Calculations on orthorhombic GaB$_{7}$N$_{8}$ [No. 44] with r2SCAN+D3(BJ) yield a cell parameter a of 2.578 Å, a unit-cell parameter b of 26.57 Å, a lattice parameter c of 4.546 Å, a calculated density of 2.745 g cm⁻³, an average nearest-neighbor distance of 1.477 Å and a shortest bond length from Ga to its first coordination sphere of 1.644 Å. With PBE, we obtain for orthorhombic RuCoPtSi$_{6}$ [No. 44] (under biaxial strain of +1.5% in the (100) plane) a cell parameter a of 3.808 Å, a unit-cell parameter b of 6.274 Å, a lattice parameter c of 11.12 Å, a calculated density of 6.543 g cm⁻³, an average nearest-neighbor distance of 2.361 Å and a shortest bond length from Co to its first coordination sphere of 2.307 Å. Measurements on unstrained ZrTiO4 (orthorhombic, Pbcn) find a density of 5.15 g/cm³ (theoretical density from unit cell). With PBE, we obtain for monoclinic ZrTiO$_{4}$ [No. 12] (under biaxial strain of -1.5% in the (001) plane) a cell parameter a of 10.82 Å, a unit-cell parameter b of 3.859 Å, a lattice parameter c of 7.888 Å, a calculated density of 4.349 g cm⁻³, an average nearest-neighbor distance of 1.979 Å and a shortest bond length from Ti to its first coordination sphere of 1.951 Å. With PBEsol, we obtain for rhombohedral Zn$_{5}$STe$_{4}$ [No. 160] (under biaxial strain of +1.2% in the (0001) plane) a cell parameter a of 4.252 Å, a lattice parameter c of 50.96 Å, a calculated density of 5.429 g cm⁻³, an average nearest-neighbor distance of 2.547 Å, a shortest bond length from Te to its first coordination sphere of 2.612 Å and a longest center-to-vertex distance in the Te coordination polyhedron of 2.628 Å.